Computed values

compound, space group, system, method, result
W2VS4Se2, -, sheet, PBE, average DOS within approximately ±0.2 eV of the Fermi level 0.395 states/eV per atom; spin polarisation of the electronic states near the Fermi level 0.96 %; highest spin moment of any atom 0.388 μ_B
N5 Nb2 Ta1 Zr2, Imm2, +1% uniaxial strain along [100], r2SCAN, average DOS within approximately ±0.2 eV of the Fermi level 0.376 states/eV per atom; stress along the uniaxial loading direction (positive for tension) 2.973 GPa